First-principles data

Pd2Si (P-62m), stoichiometric crystal; PBEsol + transition-state theory with r2SCAN vibrations (remark: the same calculation in r2SCAN missed its lab check on diffusion in compounds; the vibrations may not be converged with the k-points; the crystal distorts easily, so it may depend on the cell; may be far off, as the crystal is nearly unstable; a lower path may exist); base-10 logarithm of the in-plane (basal) diffusion coefficient of Pd for net transport rather than tracer motion, in cm²/s, at 100 °C -20.3; base-10 logarithm of the in-plane (basal) diffusion coefficient of Pd for net transport rather than tracer motion, in cm²/s, at 300 °C -15.4; base-10 logarithm of the in-plane (basal) diffusion coefficient of Pd for net transport rather than tracer motion, in cm²/s, at 400 °C -14.0